Calculated properties

the niobium vanadium nitride Nb5VN3 in Cm, No. 8 was studied in r2SCAN+rVV10, where its density of states within about 0.4 eV of the Fermi energy equals 0.458 states/eV per atom.

the hafnium niobium selenide Hf2NbSe6 in R-3, No. 148 was studied in vdW-DF-cx, where its density of states within about 0.4 eV of the Fermi energy equals 0.438 states/eV per atom.

Within rVV10, HfZrPtTe4S2 in Cm is found to have a density of states within about 0.4 eV of the Fermi energy of 0.377 states/eV per atom.

Pd5Co in P4/mmm was studied in PBEsol (remark: not the ground state), where its density of states within about 0.4 eV of the Fermi energy equals 1.404 states/eV per atom, its VRH shear modulus G equals 74.20 GPa, its Young's modulus E in the Hill approximation equals 198.8 GPa, its elastic constant C11 equals 341.8 GPa, its elastic constant C12 equals 109.9 GPa and its elastic constant C13 equals 172.3 GPa.

Within LDA, intermetallic Zr2VW in R-3m, No. 166 is found to have a density of states within about 0.4 eV of the Fermi energy of 1.567 states/eV per atom and a max. atomic spin moment m_s of 1.514 Bohr magnetons.

the cadmium tin selenide CdSnSe2 in P4/mmm, No. 123 was studied in PBEsol, where its density of states within about 0.4 eV of the Fermi energy equals 0.191 states/eV per atom, its VRH shear modulus G equals 28.09 GPa, its Young's modulus E in the Hill approximation equals 73.35 GPa, its maximum zone-centre phonon frequency ω_max of the modelled cell equals 133.5 cm^-1, its CdSe–SnSe mixing energy (Fm-3m endmembers as reference) equals 4.518 meV atom⁻¹ and its Poisson's ratio (Hill) equals 0.306.

the titanium molybdenum tungsten boride Ti3Mo2WB6 in C2, No. 5 was studied in PBEsol, where its density of states within about 0.4 eV of the Fermi energy equals 0.230 states/eV per atom, its VRH shear modulus G equals 231.1 GPa, its Young's modulus E in the Hill approximation equals 545.9 GPa, its Poisson's ratio (Hill) equals 0.181, its speed of sound (longitudinal, polycrystalline) equals 8.612 km/s and its shear sound speed (polycrystalline) equals 5.372 km/s.

intermetallic ScPtNiIn in I-4m2, No. 119 was studied in r2SCAN, where its density of states within about 0.4 eV of the Fermi energy equals 0.558 states/eV per atom and its maximum zone-centre phonon frequency ω_max of the modelled cell equals 251.3 cm^-1.

Within r2SCAN, the titanium niobium sulfide TiNb3S8 in R3m, No. 160 is found to have a density of states within about 0.4 eV of the Fermi energy of 0.359 states/eV per atom, a spin polarization near E_F of 35.52 % and a max. atomic spin moment m_s of 0.510 Bohr magnetons.

intermetallic Fe8Co2GaSn in I4/mmm, No. 139 was studied in LDA, where its density of states within about 0.4 eV of the Fermi energy equals 1.094 states/eV per atom, its spin polarization near E_F equals -30.01 % and its max. atomic spin moment m_s equals 2.569 Bohr magnetons.

intermetallic Sc2Au3Ag in P4mm, No. 99 was studied in LAK, where its density of states within about 0.4 eV of the Fermi energy equals 0.330 states/eV per atom.

AlB2-type NbB2 was studied in PBEsol, where its density of states within about 0.4 eV of the Fermi energy equals 0.336 states/eV per atom, its isotropically averaged Drude plasma energy equals 8.505 eV, its basal-plane Drude plasma energy ħω_p equals 8.373 eV, its unscreened plasma frequency along c equals 8.765 eV, its direction-averaged resistivity scaling figure of merit (ρ_0λ) equals 6.045 10⁻¹⁶ Ω m² and its basal-plane ρλ equals 6.160 10⁻¹⁶ Ω m².

Within AM05, MnCoNi4 in Pmmm is found to have a density of states within about 0.4 eV of the Fermi energy of 1.419 states/eV per atom, a spin polarization near E_F of -23.35 % and a max. atomic spin moment m_s of 3.005 Bohr magnetons.

Within rev-vdW-DF2, intermetallic SrAgIn in Imm2, No. 44 is found to have a density of states within about 0.4 eV of the Fermi energy of 0.566 states/eV per atom.

PdTeSe in P21/c, No. 14 ([010] axis strained uniaxially by +1.6%) was studied in r2SCAN, where its density of states within about 0.4 eV of the Fermi energy equals 0.524 states/eV per atom.

intermetallic ZrAl2 in P6/mmm, No. 191 was studied in r2SCAN+D3(BJ)-ATM, where its density of states within about 0.4 eV of the Fermi energy equals 0.400 states/eV per atom.